Computed values

formula & case & functional & remark & result \\
\hline
As vacancy with extra O near the Ga-terminated GaAs(001)/Al2O3 interface & 1.7 Å into the GaAs from interface 1, its upper cation-terminated (001) face against Al2O3 & r2SCAN meta-GGA & one site in one model; includes a wider rearrangement of the stack; not checked against measurements & detachment energy of oxygen as a free atom, with the charge state staying at -1 5.90 eV \\
SiO2 on Si0.75Ge0.25(001) pseudomorphic to Si & Si dangling bond (backed by two Si and one Ge, a centre of the Pb family) with added O near the interface, depth in Si0.75Ge0.25 = 0.9 Å, relative to interface 1 & HSE06 hybrid DFT & one site in one model; the site was built around H, so may be tight; a lower structure may be missing; the passivant also bonds to other atoms; includes a wider rearrangement of the stack; its rebonding leaves an atom further out short of a bond; not checked against measurements & detachment energy of oxygen as a free atom, with the charge state staying at 0 7.42 eV; detachment energy of oxygen as a free atom, with the charge state staying at -1 7.10 eV; O binding energy Eb (free-atom reference, positive if bound, EF at Si0.75Ge0.25 midgap) 7.42 eV; BE w.r.t. free O atom (positive = bound, EF at Si0.75Ge0.25 CB edge) 7.10 eV \\
an N vacancy with added O near the interface of SiO2 on Si3N4 (model 2) & 0.0 Å into the amorphous Si3N4 from interface 1 & HISS & one site in one model; not checked against measurements & detachment energy of oxygen as a free atom, with the charge state staying at 0 7.59 eV; detachment energy of oxygen as a free atom, with the charge state staying at -1 7.47 eV; binding energy of O relative to a free O atom (positive if bound), Fermi level at midgap of amorphous Si3N4 7.59 eV; Eb(O) at EF = EC of a-Si3N4 (vs. free O atom, Eb > 0 means bound) 7.47 eV \\
an N vacancy with added O near the interface of SiO2 on GaN(1-100) & 0.5 Å into the GaN from interface 1 & r2SCAN meta-GGA & one site in one model; includes a wider rearrangement of the stack; the carrier is trapped on other atoms nearby; not checked against measurements & detachment energy of oxygen as a free atom, with the charge state staying at 0 7.33 eV; BE w.r.t. free O atom (positive = bound, EF at GaN CB edge) 7.53 eV \\